ωB97M-V/SMD//B3LYP-D4 with no outer waters gives the [AlF(OH)(H2O)4]⁺ cation in water (octahedral, singlet) an Al–F Wiberg bond index of 0.48, a Wiberg index for the aluminum–hydroxide bond of 0.57, a min. Al–O(aqua) Wiberg bond order (WBO) of 0.32 and a maximum Al–OH₂ Wiberg bond index of 0.33.

rev-vdW-DF2 gives H_Se in free-standing monolayer 1T-SnSe2 (remark: a shallow level, mostly set by the cell's size; depends on the cell's size; such values missed their lab check) a charge-state transition level (+/0) referenced to the VBM of 0.41 eV, a donor ionization energy (+/0) of 0.31 eV and an absolute (+1/0) transition level (vacuum level = 0) of -5.77 eV.

B3LYP-D4/C-PCM predicts that the second transition state in the aqueous cleavage of the Si-H bond of SiH(SiH3)2-H (a cluster model of silicon) by OH⁻ (no further explicit waters, etchant at 1 mol/L, associative path; at this point: Si-H breaks and H transfer) has a Si–H distance to the leaving group of 2.488 Å and an imaginary frequency magnitude of 290 cm⁻¹.

r2SCAN + Boltzmann transport with a constant mean free path gives V3CAs (Cmcm) (r2SCAN structure, axes a < c < b) (remark: this method missed its lab check) a n_H(295 K) from the magnitude of the mean Hall coefficient of 4.23 ×10²² cm⁻³ and a Hall mobility at 295 K divided by the mean free path in nm of 1.18 cm²/Vs.